Calculated properties

ScZrPt2 [Fm-3m, No. 225] / DFT-r2SCAN / width of the transparency window above the lowest plasmon: 0.00 eV / width of the hyperbolic energy window: 0.00 eV / C*: 46 / CIELAB L*: 79 / color coordinate a*: -8 / b* (yellowness/blueness): 45
PbBr2 [Fm-3m] / r2SCAN+rVV10 / net magnetization: 0.0 μB/atom